GGA-PBEsol run on TlPaO4 (space group #115) finished: magnetization M = 0.00 μB per atom